Simulation summary

* AlB2-type beryllium diboride: DFT (r2SCAN) signed spin polarisation of the current (majority +, minority −) 0.00 %, min. plasma freq. over all directions 8.52 eV, largest principal value of the plasma frequency tensor 11.98 eV, ρλ 7.1 10⁻¹⁶ Ω m², product of bulk resistivity and mean free path along the most favourable axis 5.3 10⁻¹⁶ Ω m², ρλ figure of merit along the least favorable axis 8.5 10⁻¹⁶ Ω m²
* Ir1 Sb1 Te1 [P213, #198]: SCAN cell volume per atom 21.8 Å³ per atom
* As2 Co2 Ni1 O8 [C2/m, #12]: r2SCAN+U net magnetic moment μ 0.00 Bohr magnetons per atom
* Sc2Tc3Rh [P63/mmc]: DFT (r2SCAN) density ρ 8.12 g/cm³, E_compound − E_competing phases 61 meV per atom, cohesive energy per atom 5.85 eV/atom, density of states at the Fermi energy 0.56 per eV per atom
* BN (boron nitride) [P63/mmc, #194]: TASK calculated smallest vertical gap minus fundamental gap at the TASK level 0.39 eV
* Li4Ag2BiSb [P-4m2], (100) surface: r2SCAN+rVV10 surface formation energy 0.62 J m⁻²
* Bi3Co3O11 [Pn-3]: DFT (r2SCAN) density ρ 9.05 g/cm³, E_compound − E_competing phases -10 meV per atom, cohesive energy per atom 4.26 eV/atom, density of states at the Fermi energy 0.18 per eV per atom
* barium titanium niobium oxide (Ba2TiNbO6) [Fm-3m, #225], (110)-oriented surface: DFT (r2SCAN) vacuum work function 3.07 eV
* AlCl3 (aluminum trichloride) [Fddd, #70], temperature: 300: Boltzmann equation in r2SCAN r2SCAN direction-averaged lattice thermal conductivity κ_L at 300 K 4.3 W/m·K, smallest principal value of the lattice thermal conductivity tensor at 300 K from the Boltzmann transport equation with r²SCAN 2.87 W/m·K, r2SCAN Boltzmann-transport lattice thermal conductivity anisotropy (highest/lowest direction) at 300 K 1.82, mean ratio of phonon line width to phonon frequency at 300 K (DFT-BTE, r2SCAN) 2.14 %, proportion of κ_L due to wave-like phonon tunnelling at 300 K (Boltzmann equation, r2SCAN) 8.78 %
* hafnium tin sulfide (HfSn2S4) [Pnma, #62]: r2SCAN+rVV10 ΔH_f -1.02 eV/atom
* silver sulfide (Ag2S3) [Fdd2, #43]: r2SCAN+rVV10 density ρ 4.64 g/cm³, E_compound − E_competing phases 113 meV per atom, cohesive energy per atom 3.10 eV/atom
* Cs2RbHf3Ge3SbO16 [Cm]: HSE06, on the structure from r2SCANh, of the electrons alone, at long wavelengths refractive index from the HSE06 hybrid functional 1.568, birefringence at the HSE06 level 0.014
* Na6 O8 Xe1 [R-3, #148]: DFT (r2SCAN) ΔH_f -0.85 eV/atom
* magnesium beryllium oxide (MgBe2O3) [R3m, #160]: hybrid DFT (HSE06) calculated E_g 6.47 eV
* Sr2C3 [I-43d]: r2SCAN, harmonic lowest zone-center optical phonon frequency from r2SCAN (imaginary modes shown as negative) -79 cm-1, r2SCAN frequency of the highest-lying Γ phonon before the LO-TO correction 1717 cm-1, min. cell-doubling phonon freq. (r2SCAN, imaginary as negative) 8 cm-1, largest-magnitude imaginary frequency in the r2SCAN phonon spectrum (shown as negative, 0 if none) -79 cm-1, phonon cutoff frequency from r2SCAN 1717 cm-1
* intermetallic Fe3Co4 [P4/mmm, #123]: DFT-PBEsol average current spin polarisation with electron–phonon scattering alone 98 %, max. current spin polarization P_max over all directions (e–ph scattering only) 99 %, magnitude of the average transport spin polarization (electron–phonon scattering only) 98 %, electrical resistivity due to phonon scattering at 300 K along the least resistive direction 2.75 μΩ cm
* oP10-chromium tetraboride: r2SCAN, with independent particles imaginary part of the film's refractive index at 365 nm 2.45, film refractive index at 365 nm 2.96
* sodium aluminum tin antimonide (NaAlSn2Sb4) [I-4, #82], temperature: 300: Boltzmann equation in PET-MAD, on a structure that the potential relaxed and DFT didn't coherence (tunnelling) conductivity normalised to total κ_L at 300 K (BTE, MLIP force constants) 2.94 %, four-phonon scattering fraction for heat-carrying phonons at 300 K (BTE, MLIP) 17.9 %, phonon MFP at 50% of cumulative κ_L at 300 K from the Boltzmann transport equation with an MLIP 22.6 nm, 300 K lattice thermal conductivity (LTC) along a from the Peierls–Boltzmann equation using a machine-learned potential 1.82 W/m·K, MLIP-based phonon thermal conductivity in the b direction at 300 K from Boltzmann transport theory 1.82 W/m·K, κ_ph ∥ c (300 K, BTE, ML potential) 1.74 W/m·K
* niobium rhodium boride (Nb2RhB2) [P4/mnc, #128], (310)-oriented surface: DFT (r2SCAN) vacuum work function 4.34 eV
* luzonite-type InGa3N4: BSE on r2SCAN linear dichroism in N K-edge XAS 0.00 Mb, E_CBM − E_peak for the first N K-edge XANES peak (BSE) -2.6 eV
* Cd4 S1 Se3 [I-42m, #121]: hybrid DFT (HSE06) calculated E_g 1.61 eV
* magnesium zinc selenide (MgZnSe2) [Pmn21, #31]: r2SCAN+rVV10 net magnetic moment μ 0.00 Bohr magnetons per atom
* scheelite-type lutetium vanadate, temperature: 300: Boltzmann equation in the hybrid HSE06 directionally averaged HSE06 κ_L at 300 K 5.55 W/m·K, LTC in the most thermally resistive direction at 300 K from the phonon Boltzmann equation at the HSE06 level 4.57 W/m·K, max/min LTC anisotropy at 300 K (DFT-HSE06 + BTE) 1.32, average frequency-normalised phonon broadening at 300 K at the HSE06 level 2.0 %, relative coherence contribution to the lattice thermal conductivity at 300 K (BTE, HSE06) 6.55 %; vs expt.: LuVO4 (I41/amd): thermal conductivity 7.5 W/(m K) (single crystal, along a, undoped, approximate literature average)
* gallium aluminum fluoride (GaAl2F7) [Pmc21, #26]: DFT (r2SCAN) calculated E_g 1.15 eV